Calculated properties

When P4Te3S3 in Cm (on the lattice of As4Te3S3) is calculated with LDA (remark: doubtful: a control may not isolate what it is meant to, or may not be quite as described), the theoretical E_gap is 0.5 eV.

When HfMnRhFe in F-43m, #216 is calculated with r2SCAN+SOC, the density of states within about 0.2 eV of the Fermi energy is 1.014 states/eV per atom, the maximum site-projected spin moment is 3.683 Bohr magnetons and the maximum absolute m_orb over all atomic sites is 0.052 Bohr magnetons.